Calculated properties

At the HSE06 ΔSCF on r2SCAN geometries level, an O atom (neighbours Zn at 2.06 Å (which has 4 O), In at 2.09 Å (5 O), In at 2.12 Å (3 O), In at 2.17 Å (5 O); 2.53 Å from the defect) at an O vacancy holding one H (charge -1; as H on metal; the missing O was bonded to 1 In, 1 Ga and 1 Zn; nearest metals Ga at 1.8 Å, Zn at 1.9 Å, In at 2.6 Å, Ga at 2.8 Å and Ga at 3.4 Å) in amorphous InGaZnO4 of low density (5.53 g/cm³) (remark: not checked against measurements; a learned potential made the glass; metals trap two of the electrons, and in HSE06 such forms are almost never as stable as charge +1; without the cell's charged background, about 0.2 eV higher per unit of positive charge) shows an O 1s core-level shift (CLS) from the mean O binding energy in the pristine film of 0.37 eV.